Computed values

Calculations on Sc6Ru5Ge in Immm, no. 71 with optPBE-vdW (remark: doubtful: it includes the strain energy of another functional's geometry) yield a formation energy of -0.65 eV/atom.
Calculations on Rh2AgSn4 in R-3m, no. 166 with r2SCAN yield a formation energy of -0.29 eV/atom.
With MEAM (force field), we obtain for a CoPd2(100) slab in C2/m, no. 12 (14.5 Å film) a surface energy of 1.95 J/m2.
Calculations on the (110) surface of BaCuSn in C2/m (8.3 Å film) with PBEsol yield a surface energy of 0.81 J/m2.
With PBEsol, we obtain for Sn substituting for Bi (next to 4 Au and 6 Sb) in In3Au4Sb3Bi2 in Cm, no. 8 (1 in 6) a lattice constant a of 8.084 Å, a lattice constant b of 4.654 Å, a lattice constant c of 16.41 Å, a mean distance from the doped site to its 10 nearest neighbours of 3.221 Å and a change in volume per atom of -0.631 %.
With PBEsol, we obtain for Zr3TiCo4Ge4 in Pm, no. 6 a formation energy of -0.75 eV/atom.
Calculations on Sc2MnAgC in P4/mmm, no. 123 with r2SCAN+rVV10 (remark: not the ground state) yield a density of states within about 0.4 eV of the Fermi level of 0.497 states/eV per atom, a spin polarisation near the Fermi level of -2.39 % and a largest spin moment on one atom of 3.217 μB.
With HSE12, we obtain for a Si4C3Ge(010) slab in Pmc2_1, no. 26 (11.3 Å film) a calculated smallest direct gap of 1.607 eV.
With OFR2, we obtain for TiMoSiC3 in P3m1, no. 156 a density of states within about 0.4 eV of the Fermi level of 0.240 states/eV per atom.
Calculations on a (010) film of AgIn5 (about 13 Å thick, with Pb for the outermost In) with LDA (remark: doubtful) yield a density of states within about 0.2 eV of the Fermi level of 0.491 states/eV per atom.
With HSEsol, we obtain for Cs2CaClI3 in Immm, no. 71 a calculated band gap of 4.95 eV.
With optB88-vdW, we obtain for Te substituting for B in Ta3B2 in P4/mbm, no. 127 (1 in 12) (remark: doubtful: it includes the strain energy of another functional's geometry) a substitution energy of 5.71 eV.
With BEEF-vdW, we obtain for YBiO2I2 in P4mm, no. 99 a mean electron effective mass of 0.28 m_e.
Calculations on H substituting for O (3-fold site) in β-B2O3 in Cmc21 (1 in 18) with HSE06 yield a lattice constant a of 7.841 Å, a lattice constant b of 4.667 Å, a lattice constant c of 4.100 Å, a mean distance from the doped site to its 3 nearest neighbours of 1.627 Å and a change in volume per atom of 0.950 %.
With PBEsol, we obtain for Cu4C4N4Se3S in R3m, no. 160 a hole mass (harmonic mean over directions) of 0.504 m_e and an energy of mixing from CuCNS and CuCNSe in the R3m structure of 0.970 meV/atom.
Calculations on a NaPSe3(100) slab in P-1, no. 2 (17.6 Å film) with HSE06 yield an ionization energy of 6.23 eV.
Calculations on Ca3MgF8 in Pm-3m, no. 221 with HSE06 yield a volume of 12.8 Å³/atom.
Calculations on Cs2CaF4 in I4/mmm with HSE06 yield a calculated band gap of 8.09 eV.
Calculations on Hf2VS2Se4 in Cm, no. 8 with r2SCAN+D3(BJ) yield a volume of 22.6 Å³/atom.
Calculations on Ni2SeTe2 in P-1, no. 2 with LDA yield a density of states within about 0.2 eV of the Fermi level of 0.658 states/eV per atom.
With HSEsol, we obtain for a thin film exposing the (110) face of RhCu4Al5 (about 9 Å thick ({310} on the underlying cubic axes), with Ag for the outermost Cu) a density of states within about 0.2 eV of the Fermi level of 0.265 states/eV per atom.
Calculations on Zn substituting for Al (next to 8 Al and 4 Ta) in Ta4Al5 in I4/mmm, no. 139 (1 in 15) with r2SCAN yield a density of states within about 0.4 eV of the Fermi level of 0.366 states/eV per atom.
Calculations on a neutral missing Se atom in Zn7S5Se2 in Imm2, no. 44 (28-atom cell, from the pure elements) with r2SCAN yield a formation energy of 3.96 eV.
Calculations on Pt substituting for Co (site 1 of 2) in orthorhombic dicobalt silicide (1 in 16) with GAM yield a density of states within about 0.4 eV of the Fermi level of 0.890 states/eV per atom, a spin polarisation near the Fermi level of -50.08 %, a net spin moment of the cell of 11.9 μB and a largest spin moment on one atom of 1.101 μB.
With r2SCAN, we obtain for Zn substituting for Ag in SrAg2GaSn in I4mm, no. 107 (1 in 10) a substitution energy of -0.15 eV.
With PBEsol, we obtain for Cd substituting for Sn in Nb6FeSn2 in P31m (1 in 6) a substitution energy of 1.46 eV.
Calculations on Na4Ag2ICl5 in C2/m, no. 12 with MACE-MPA-0 (machine-learned potential) yield a transverse speed of sound in a polycrystal of 1.606 km/s and an elastic Debye temperature of 184.5 K.
Calculations on Na2ZnO2 in P2_1/c, no. 14 with MS0 yield a calculated widest gap near the Fermi level of 1.921 eV and a calculated gap between filled and empty levels of 1.921 eV.
With HSE06, we obtain for a PdCu4Zn5(110) slab in P4/mmm, no. 123 (4.2 Å film) (remark: doubtful: the cells may differ in a second way, such as a distortion that only some of them made, so their differences needn't come from the stated change) a work function of 4.42 eV.
Calculations on the (010) surface of Cd2HgTe3 in Imm2 (20.7 Å film) with MS-PBEl yield an ionization energy of 4.99 eV.
With rVV10, we obtain for an ultrathin sheet of ZrSnS3Se in Pmn2_1, no. 31 (3 layers) (remark: doubtful) an electron affinity of 6.28 eV.
With r2SCAN, we obtain for Sn substituting for Al in Ti3Ir2NiAl3 in P-62m (1 in 9) a lattice constant a of 7.147 Å, a lattice constant c of 3.029 Å, a mean distance from the doped site to its 2 nearest neighbours of 2.514 Å and a change in volume per atom of 1.258 %.